DFT results

Task: estimate the DFT (r2SCAN) result for an O atom (bonded to 1 In and 2 Ga; 2.66 Å from the defect) at interstitial H (charge +1; as a hydroxyl; nearest metals Ga at 2.3 Å, Zn at 2.6 Å, Ga at 2.9 Å, In at 3.1 Å and Ga at 3.2 Å) in amorphous In-Ga-Zn oxide (In:Ga:Zn = 2:2:1) (remark: not checked against measurements; a learned potential made the glass; includes a lasting rearrangement of the glass; without the cell's charged background, about 0.2 eV higher per unit of positive charge; with the core hole its sign may differ).
Answer: initial-state contribution to the O 1s binding energy shift from the average over O atoms in the defect-free film 0.61 eV and O 1s BE shift (initial state only, same atom, defective minus pristine) -0.07 eV

Task: estimate the DFT (r2SCAN) result for an O atom (bonded to 1 In, 2 Ga and 1 Zn; 2.80 Å from the defect) at an O vacancy (charge 0; the missing O was bonded to 1 In and 2 Zn; nearest metals In at 1.7 Å, Zn at 1.7 Å, Zn at 2.9 Å, Ga at 3.1 Å and Ga at 3.3 Å) in reduced-density amorphous InGaZnO₄ (ρ = 5.24 g cm⁻³) (remark: not checked against measurements; a learned potential made the glass; with the core hole its sign may differ).
Answer: initial-state contribution to the O 1s binding energy shift from the average over O atoms in the defect-free film 0.99 eV and O 1s BE shift (initial state only, same atom, defective minus pristine) 0.12 eV

Task: estimate the DFT (r2SCAN) result for an O atom (bonded to 3 In; 2.59 Å from the defect) at an O vacancy (charge 0; the missing O was bonded to 3 In; nearest metals In at 1.8 Å, In at 1.8 Å, In at 3.0 Å, In at 3.2 Å and In at 3.5 Å) in amorphous In-Ga-Zn-O (In:Ga:Zn = 10:1:1) (remark: not checked against measurements; a learned potential made the glass; with the core hole its sign may differ).
Answer: initial-state contribution to the O 1s binding energy shift from the average over O atoms in the defect-free film -0.07 eV and O 1s BE shift (initial state only, same atom, defective minus pristine) 0.04 eV

Q: What does DFT (r2SCAN) give for an O atom (neighbours Zn at 2.05 Å (which has 4 O), In at 2.06 Å (4 O), In at 2.16 Å (6 O), In at 2.24 Å (5 O)) in amorphous ternary oxide containing indium and zinc in a mole ratio of 2 to 1 (no defects, quench #1) (remark: not checked against measurements; a learned potential made the glass)?
A: The initial-state contribution to the O 1s binding energy shift from the average over O atoms in the defect-free film is 0.24 eV.